DFT results

According to r2SCAN, a (100) slab of PdGaAl intermetallic (I4mm, #107) (8.3 Å thick film) has a workfunction of 4.70 eV.

At the HSE06 level, a (110) slab of InSn intermetallic (I4$_1$/amd, #141) (5.1 Å thick film) shows a workfunction of 4.17 eV.

According to optB88-vdW, a (11$\bar{2}$0) slab of hafnium titanium nitride (HfTiN$_2$) (R$\bar{3}$m, #166) (9.3 Å thick film) has a workfunction of 3.27 eV.

According to HSE06, a (010) slab of Sc$_6$Zn$_5$Sn intermetallic (Cmmm, #65) (21.3 Å thick film) has a workfunction of 3.82 eV.

According to r2SCAN, the (101) surface of TaNbC2 (I41/amd) (4.0 Å film) has a workfunction of 3.24 eV.

According to r²SCAN+SOC, a (100) slab of tin mercury sulfide (Sn$_2$HgS$_3$) (I4/mmm, #139) (5.9 Å thick film) has a workfunction of 4.65 eV.

According to r2SCAN, a (101) slab of Sc$_2$HfRu$_3$ intermetallic (P4/mmm, #123) (6.0 Å thick film) has a workfunction of 3.55 eV.

At the optPBE-vdW level, a (0001) slab of Mg$_2$PtAl intermetallic (P6$_3$/mmc, #194) (12.9 Å thick film) (remark: doubtful) shows a workfunction of 3.21 eV.